- WO2Br2 [Fmm2]: r²SCAN+D4 heat of formation -1.57 eV atom⁻¹ [expt.: WO2Br2 (phase not stated): formation enthalpy = -170.3 kcal/mol (298 K)]